Simulation summary

r2SCAN gives KCm2NbO6 [C2/m] an effective mass of electrons of 3.50 mₑ.

r2SCAN+rVV10 predicts that ordered SrSe0.25S0.75 [C2/m] has an effective mass of electrons of 0.41 mₑ.